DFT results

Q: What does RPBE on r2SCAN geometries give for Cr on Ta's site in TaC (space group Fm-3m) (remark: not checked against measurements)?
A: The dissolution energy of Cr with elemental bulk Cr and Ta as reference states is 1.61 eV.

Task: estimate the BEEF-vdW on rev-vdW-DF2 geometries result for an ordered monolayer of the alkyne C20H38 (R-C≡CH → RCC* + ½ H2, R = octadecyl) on bare Ta(110) (4.35 molecules per nm², 1 per cell) (remark: this kind of calculation missed its lab check; such changes were mostly too negative).
Answer: work function shift relative to the uncoated surface -0.91 eV